Calculated properties

Cs2Rh3S4 [Fmmm] was studied in HSE06 hybrid DFT, where its calculated band gap equals 1.3 eV.
Yb$_2$(C$_3$H$_2$O$_6$)$_3$·6H$_2$O [R32] was studied in HSE06 hybrid DFT, where its calculated band gap equals 4.2 eV.